WC gives Sn3AuN [Pm-3m, no. 221] a calculated band gap of 0.00 eV.

DFT (PBEsol) predicts that Ga2SbTe2Se2 [Cm, no. 8] has a calculated band gap of 0.00 eV.

r2SCAN-L gives Na2InGaSe4 [I-4, no. 82] (under 1.5 GPa pressure) a calculated band gap of 1.95 eV.

BEEF-vdW predicts that BaCaSbF [P4/nmm] (on the lattice of BaCaAsF) has a calculated band gap of 1.09 eV.

hybrid DFT (HSE06) predicts that HfMo2Si2C5 [P3m1, no. 156] has a calculated band gap of 0.00 eV.

hybrid DFT (HSE06) gives Sr3Al2As4 [C2/c, no. 15] a calculated band gap of 1.81 eV.

DFT (PBEsol) predicts that Rb2NaAlF6 [Fm-3m, no. 225] (keeping the K2NaAlF6 lattice) has a calculated band gap of 7.43 eV.

optB88-vdW gives Co4PtAl5 [P4/mmm, no. 123] a calculated band gap of 0.00 eV.